* amorphous SiO₂ with 4.1 OH groups/nm², N atom (in C7H11HfN; bonded to 2 C and Hf; accepting an H bond from O) of the adsorbed product of the step O-H* + O-Hf(C5H5)(NMe2)2* → (O)2Hf(C5H5)(NMe2)* + HNMe2 (earlier: HfCp(NMe2)3 binds at O-H and loses NMe2 as HNMe2), coverage 0.69 per nm²: r2SCAN ΔSCF on r2SCAN+rVV10 geometries (remark: not checked against measurements; one small patch, and a learned potential made the glass; the surface is metastable, as it has a lower form; the product may have lower forms) N 1s core-level shift (CLS) vs. N bonded to 2 C and Hf in gas-phase CpHf(NMe2)3, averaged over 3 such atoms 1.00 eV, initial state contribution to the N 1s XPS shift relative to N bonded to 2 C and Hf in HfCp(NMe2)3 vapour, mean of 3 such atoms 1.49 eV, screening part of the nitrogen 1s chemical shift, ref. N bound to 2 C and Hf in gaseous (C5H5)Hf(NMe2)3, averaged over 3 such atoms -0.49 eV
* bare β-Si3N4(0001), N atom (bonded to 2 H and N) of intact adsorbed N2H4, coverage 0.67 per nm²: r2SCAN ΔSCF on r2SCAN+rVV10 geometries (remark: not checked against measurements; the surface is metastable, as it has a lower form) N 1s core-level shift with respect to N bound to 2 H and another N in gaseous N₂H₄ 0.40 eV, initial-state contribution to the N 1s core-level shift relative to N bonded to 2 H and N in gas-phase N₂H₄ 1.96 eV, ΔBE_final-state(N 1s) vs. N bonded to 2 H and N in N₂H₄(g) -1.56 eV
* aluminium nitride, pair made of a boron-on-aluminum substitution and an yttrium-on-aluminum substitution, charge 0, atom: N with 1 B at 1.47 Å, 2 Al at 1.89 Å and 1 Y at 2.21 Å, 1.5 Å from the defect: PBEsol ΔSCF on r2SCAN geometries (remark: such values missed their lab check) N 1s binding energy shift with respect to the pristine bulk 0.08 eV